Simulation summary

At the DFT (r2SCAN) level, Ba3Lu2UO9 [P-3m1] shows an average volume per atom of 16.1 Å³ per atom.

At the r2SCAN+rVV10 level, orthorhombic InP5 [No. 26] shows an average volume per atom of 21.3 Å³ per atom.

According to DFT (r2SCAN), cubic CmO2 [No. 225] has an average volume per atom of 13.3 Å³ per atom.

According to DFT (r2SCAN), monoclinic TiSc2S4 [No. 12] has an average volume per atom of 19.8 Å³ per atom.